Calculated properties

## α-Al2O3 (R-3c, no. 167), carbon substituting for aluminum next to an aluminum-site vacancy (C_Al–V_Al), charge +2, spin 2, about C1 symmetry, nucleus: Al with 6 O at 1.83 to 2.01 Å, 1.86 Å from the atom with the most spin
PBEsol on HSE06 geometries results
remark: the ground state is unsure; the isotropic part lacks core polarization
²⁷Al Fermi contact coupling A_iso: -5.49 MHz
axial part b of the aluminum-27 hyperfine interaction (A∥ = A_iso + 2b): 0.22 MHz

## 2H-AlN, calcium substituting for aluminum next to calcium substituting for aluminum (Ca_Al–Ca_Al), charge +1, spin 3/2, about C1 symmetry, nucleus: Al with 4 N at 1.86 to 1.89 Å, 1.86 Å from the atom with the most spin
DD-PBE0 on HSE06 geometries results
remark: the ground state is unsure; the isotropic part lacks core polarization
²⁷Al Fermi contact coupling A_iso: -9.46 MHz
axial part b of the aluminum-27 hyperfine interaction (A∥ = A_iso + 2b): 0.32 MHz